Q: What does r2SCAN+rVV10 give for the PH3/monoclinic WO3(001) adsorption system, bare surface (not dissociated, surface concentration 0.92E14 cm-2)?
A: The net Bader charge on the adsorbate is 0.17 e and the vacuum level shift on adsorption is -0.63 eV.